wurtzite CdSe [P63mc]
functional: PBEsol
shear modulus (VRH average): 15.15 GPa
E_VRH: 41.47 GPa
elastic stiffness coefficient c11: 74.07 GPa
elastic stiffness coefficient c12: 45.24 GPa
elastic stiffness coefficient c13: 38.22 GPa
experiment: shear modulus 15.3 GPa, Young's modulus 50 GPa, C11 74.1 GPa, C12 46.1 GPa (wurtzite), C13 39.3 GPa (single crystal, 298 K)

orthorhombic SiGe [Imm2]
functional: PBEsol
shear modulus (VRH average): 56.73 GPa
E_VRH: 138.0 GPa
Poisson's ratio ν_H in the Hill approximation: 0.216
H_V (empirical estimate): 8.567 GPa
longitudinal wave velocity of the polycrystalline aggregate: 6.314 km s⁻¹

orthorhombic Ir₂RuPtSi₈ [Pmm2]
functional: PET-OMat-S (machine-learned potential)
shear modulus (VRH average): 35.82 GPa
E_VRH: 100.6 GPa

tetragonal InZrCN [P4/mmm]
functional: SevenNet-0 (machine-learned potential)
shear modulus (VRH average): 101.5 GPa
E_VRH: 261.9 GPa
elastic stiffness coefficient c11: 342.6 GPa
elastic stiffness coefficient c12: 134.1 GPa
elastic stiffness coefficient c13: 124.5 GPa
elastic stiffness coefficient c33: 420.9 GPa

rhombohedral RuCu₂Al [R3̄m]
functional: PET-OMat-S (machine-learned potential)
shear modulus (VRH average): 44.00 GPa
E_VRH: 121.3 GPa
elastic stiffness coefficient c11: 283.3 GPa
elastic stiffness coefficient c12: 126.4 GPa
elastic stiffness coefficient c13: 88.26 GPa
elastic stiffness coefficient c33: 328.9 GPa

rhombohedral MnCoO₃ [R3̄]
functional: SevenNet-0 (machine-learned potential)
shear modulus (VRH average): 47.39 GPa
E_VRH: 127.0 GPa
elastic stiffness coefficient c11: 206.1 GPa
elastic stiffness coefficient c12: 104.1 GPa
elastic stiffness coefficient c13: 89.31 GPa
elastic stiffness coefficient c33: 208.1 GPa

trigonal InGa₃P₄ [P3m1]
functional: PBE
shear modulus (VRH average): 43.37 GPa
E_VRH: 108.0 GPa
elastic stiffness coefficient c11: 131.6 GPa
elastic stiffness coefficient c12: 43.70 GPa
elastic stiffness coefficient c13: 30.91 GPa

cubic Ag₂SiF₆ [Fm3̄m]
functional: SevenNet-0 (machine-learned potential)
shear modulus (VRH average): 5.88 GPa
E_VRH: 16.31 GPa
elastic stiffness coefficient c11: 32.36 GPa
elastic stiffness coefficient c12: 19.95 GPa
elastic stiffness coefficient c44: 5.67 GPa
Poisson's ratio ν_H in the Hill approximation: 0.387

Cu5Co3 [P-6m2]
functional: SevenNet-l3i5 (machine-learned potential)
shear modulus (VRH average): 37.38 GPa
E_VRH: 104.2 GPa
elastic stiffness coefficient c11: 227.7 GPa
elastic stiffness coefficient c12: 169.3 GPa
elastic stiffness coefficient c13: 87.91 GPa
elastic stiffness coefficient c33: 333.4 GPa

tetragonal Cu₂NI [I4̄m2]
functional: PET-MAD-S 1.6 (machine-learned potential)
shear modulus (VRH average): 12.72 GPa
E_VRH: 36.07 GPa
Poisson's ratio ν_H in the Hill approximation: 0.418
longitudinal wave velocity of the polycrystalline aggregate: 4.019 km s⁻¹
speed of sound (shear waves, polycrystal): 1.506 km s⁻¹
Debye temperature (elastic): 187.9 K

rhombohedral RuWN₂ [R3̄m]
functional: PET-OMAD-S (machine-learned potential)
shear modulus (VRH average): 82.01 GPa
E_VRH: 227.7 GPa
elastic stiffness coefficient c11: 466.3 GPa
elastic stiffness coefficient c12: 363.6 GPa
elastic stiffness coefficient c13: 237.0 GPa
elastic stiffness coefficient c33: 471.2 GPa

Mg4SSe2Te [Pm]
functional: PET-OMat-S+D3(BJ) (machine-learned potential)
shear modulus (VRH average): 14.66 GPa
E_VRH: 39.85 GPa

trigonal AgCuI₂ [P3m1]
functional: PBEsol
shear modulus (VRH average): 9.77 GPa
E_VRH: 27.07 GPa
elastic stiffness coefficient c11: 50.22 GPa
elastic stiffness coefficient c12: 31.83 GPa
elastic stiffness coefficient c13: 31.69 GPa

Cd3Zn3S5Te [P3m1]
functional: Stillinger-Weber (force field)
shear modulus (VRH average): 38.17 GPa
E_VRH: 99.15 GPa
elastic stiffness coefficient c11: 147.1 GPa
elastic stiffness coefficient c12: 59.81 GPa
elastic stiffness coefficient c13: 49.73 GPa
elastic stiffness coefficient c33: 129.7 GPa

orthorhombic Fe₂Pt₃AuNi₂ [Pmm2]
functional: SevenNet-0 (machine-learned potential)
shear modulus (VRH average): 51.91 GPa
E_VRH: 141.9 GPa
Poisson's ratio ν_H in the Hill approximation: 0.366
longitudinal wave velocity of the polycrystalline aggregate: 4.018 km s⁻¹
speed of sound (shear waves, polycrystal): 1.845 km s⁻¹
Debye temperature (elastic): 258.3 K

orthorhombic SiGe₉ [Imm2]
functional: PET-OMat-S (machine-learned potential)
shear modulus (VRH average): 44.49 GPa
E_VRH: 106.3 GPa
Poisson's ratio ν_H in the Hill approximation: 0.195
H_V (empirical estimate): 6.717 GPa
longitudinal wave velocity of the polycrystalline aggregate: 4.938 km s⁻¹
speed of sound (shear waves, polycrystal): 3.041 km s⁻¹

rhombohedral TaSiC₂ [R3m]
functional: MACE-MPA-0 (machine-learned potential)
shear modulus (VRH average): 54.61 GPa
E_VRH: 147.7 GPa
elastic stiffness coefficient c11: 265.7 GPa
elastic stiffness coefficient c12: 130.7 GPa
elastic stiffness coefficient c13: 120.9 GPa
elastic stiffness coefficient c33: 225.1 GPa

cubic Cd₃ZnN [Pm3̄m]
functional: PET-OMat-S (machine-learned potential)
shear modulus (VRH average): 10.10 GPa
E_VRH: 28.59 GPa
elastic stiffness coefficient c11: 72.04 GPa
elastic stiffness coefficient c12: 47.98 GPa
elastic stiffness coefficient c44: 8.99 GPa

trigonal CoCu₃Al₄ [P3m1]
functional: PET-OMat-S (machine-learned potential)
shear modulus (VRH average): 38.09 GPa
E_VRH: 102.3 GPa
elastic stiffness coefficient c11: 169.8 GPa
elastic stiffness coefficient c12: 91.56 GPa
elastic stiffness coefficient c13: 75.51 GPa
elastic stiffness coefficient c33: 157.8 GPa

trigonal Cu₂AlGaO₄ [P3̄m1]
functional: MACE-MPA-0 (machine-learned potential)
shear modulus (VRH average): 64.24 GPa
E_VRH: 168.8 GPa
elastic stiffness coefficient c11: 232.9 GPa
elastic stiffness coefficient c12: 79.47 GPa
elastic stiffness coefficient c13: 86.82 GPa
elastic stiffness coefficient c33: 445.0 GPa

trigonal TiCo₂Cu [P3m1]
functional: EAM (force field)
shear modulus (VRH average): 40.08 GPa
E_VRH: 108.1 GPa
elastic stiffness coefficient c11: 168.2 GPa
elastic stiffness coefficient c12: 107.3 GPa
elastic stiffness coefficient c13: 73.82 GPa
elastic stiffness coefficient c33: 222.1 GPa

trigonal MgZnO₂ [P3m1]
functional: MACE-MPA-0 (machine-learned potential)
shear modulus (VRH average): 43.37 GPa
E_VRH: 116.7 GPa
relative energy vs. the Pmn21 polymorph: -3.26 meV atom⁻¹

orthorhombic Fe₂CoPd₂Ni [Amm2]
functional: PET-OMat-S (machine-learned potential)
shear modulus (VRH average): 73.57 GPa
E_VRH: 190.6 GPa
Poisson's ratio ν_H in the Hill approximation: 0.295
longitudinal wave velocity of the polycrystalline aggregate: 5.146 km s⁻¹
speed of sound (shear waves, polycrystal): 2.774 km s⁻¹
Debye temperature (elastic): 394.1 K

rhombohedral Ag₂TaNbO₆ [R3̄]
functional: SevenNet-l3i5 (machine-learned potential)
shear modulus (VRH average): 60.24 GPa
E_VRH: 161.4 GPa
elastic stiffness coefficient c11: 254.9 GPa
elastic stiffness coefficient c12: 113.7 GPa
elastic stiffness coefficient c13: 133.0 GPa
elastic stiffness coefficient c33: 237.9 GPa